Ba₂CoSbO₆ (space group I4/mmm) | r²SCAN+U and HSE06 | static relative permittivity 24.5
CdZnS2 (space group Pmc21) | DFT (r2SCAN) | static relative permittivity 8.8
BaSc₂(SeO₃)₄ (space group P1̄) | DFT (r2SCAN) | static relative permittivity 13.0
Co₂B₂O₅ (cobalt pyroborate) (space group P1̄) | r²SCAN+U and HSE06 | static relative permittivity 7.8
MgPtTeO₆ (space group P3̄1c) | DFT (r2SCAN) | static relative permittivity 9.5
Hf₂ZrGeO₈ (space group I4̄2m) | DFT (r2SCAN) | static relative permittivity 23.3
HgZnS₂ (space group Pmc2₁) | DFT (r2SCAN) | static relative permittivity 13.4
β-yttrium disilicate | DFT (r2SCAN) | static relative permittivity 8.7
WO₃ (tungsten trioxide) (space group P2₁/c) | DFT (r2SCAN) | static relative permittivity 73.5; vs experiment: WO3 (monoclinic, P21/c): static permittivity 1000 (298 K, approximate value)
Tb(OH)2Cl (space group P21/m) | DFT (r2SCAN) | static relative permittivity 9.8
RbIn₅S₈ (space group C2/m) | DFT (r2SCAN) | static relative permittivity 22.7
Ba2ScO3F (space group I4mm) | DFT (r2SCAN) | static relative permittivity 17.9
Ag₂SnTeS₂ (space group Cmc2₁) | r²SCAN and r²SCAN+rVV10 | static relative permittivity 11.9
NaZnMoO₄(OH) (space group Pnma) | DFT (r2SCAN) | static relative permittivity 10.2
NiCN₂ (nickel carbodiimide) (space group P6₃/mmc) | r²SCAN and HSE06 | static relative permittivity 10.4
SrCuAs2O7 (space group P21/c) | r²SCAN and HSE06 | static relative permittivity 8.0
LiDyP₄O₁₂ (lithium dysprosium tetraphosphate) (space group C2/c) | DFT (r2SCAN) | static relative permittivity 6.2
BaSiTe3 (space group P-1) | r²SCAN and r²SCAN+rVV10 | static relative permittivity 24.4
AgP₃O₈ (space group C2/m) | DFT (r2SCAN) (remark: has imaginary modes) | static relative permittivity 8.7
Rb2V3O8 (space group P4bm) | r²SCAN+U and HSE06 | static relative permittivity 7.4
CaGa₄O₇ (space group C2/c) | DFT (r2SCAN) | static relative permittivity 10.0
V(BF₄)₂ (space group C2/m) | r²SCAN+U+rVV10 and HSE06 | static relative permittivity 3.4
BaHo₂PdO₅ (space group P4/mbm) | DFT (r2SCAN) | static relative permittivity 22.8
AgIn4AlSe8 (space group P-42m) | r²SCAN and r²SCAN+rVV10 | static relative permittivity 10.6
Al₂(HPO₃)₃ (aluminum phosphite) (space group P6₃/m) | DFT (r2SCAN) | static relative permittivity 5.0
TbWB₄ (space group Pbam) | DFT (r2SCAN) | static relative permittivity 35.8
Ba₂TeSe₂ (space group I4/mmm) | r²SCAN and r²SCAN+rVV10 | static relative permittivity 17.1
Cu₃Mo₂O₁₀ (space group P2₁/c) | r²SCAN and HSE06 | static relative permittivity 17.6
Sr₄RhTaO₈ (space group Cmmm) | DFT (r2SCAN) | static relative permittivity 18.1
Ag₂HgSI₂ (space group Cmc2₁) | r²SCAN and r²SCAN+rVV10 | static relative permittivity 8.9
ZnIn2SnP4 (space group I-42m) | DFT (r2SCAN) | static relative permittivity 12.8
CdP₄ (cadmium tetraphosphide) (space group P2₁/c) | DFT (r2SCAN) | static relative permittivity 22.0